Calculations on a free-standing (111) film of 6 cation layers cut from polar orthorhombic (Pca21) Hf0.5Zr0.5O2 (polar axis c, Hf and Zr in alternate planes, 1×2 cell, with 2 × (OH⁻ added on the positive face and H⁺ added on the negative face), doped with 2 Y for Hf and 1 O vacancy per 91 Å² cell, dopants in the outermost cation layer at the polarization's positive face) with r2SCAN+rVV10 (remark: not checked against measurements; includes a lasting rearrangement of the host) yield an E_sol vs. Y2O3 (bixbyite, consumed) and HfO2 (monoclinic, released) of -1.070 eV per Y.
Calculations on a free-standing (-111) film of 6 cation layers cut from monoclinic (P21/c) ZrO2 (2×1 cell, bare, doped with 2 Y for Zr and 1 O vacancy per 89 Å² cell, dopants in the second cation layer) with one-shot HSE06 on r2SCAN+rVV10 orbitals and geometries (remark: not checked against measurements; includes a move of the O vacancy to the surface) yield an E_sol vs. Y2O3 (bixbyite, consumed) and ZrO2 (monoclinic, released) of 0.378 eV per Y.